| Compound | Symmetry | Functional | L* (CIELAB colour) | Color coordinate a* | CIELAB b* | Chroma in the CIE L*a*b* colour space |
|---|---|---|---|---|---|---|
| La5AgAl4 | P4/mmm | DFT-r2SCAN | 81 | 4 | -6 | 7 |
| Pt2SnSe3 | P-3m1 | DFT-r2SCAN | 75 | 1 | 0.00 | 1 |
| Ni9Zn2Ge | P4/mmm | DFT-r2SCAN | 85 | -1 | 4 | 4 |
| YRhSbO | P4/nmm | DFT-r2SCAN | 72 | -2 | 3 | 3 |
| Cu2HgGeTe2Se2 | C2 | r2SCAN+rVV10 | 63 | 0.00 | -1 | 1 |
| Ba3Cu9Zn2 | Immm | DFT-r2SCAN | 80 | 2 | 6 | 6 |
| Mn5Sb | Cmmm | DFT-r2SCAN | 74 | 1 | 2 | 2 |
| Sc2Pd4InSn | R-3m | DFT-r2SCAN | 68 | 15 | 6 | 16 |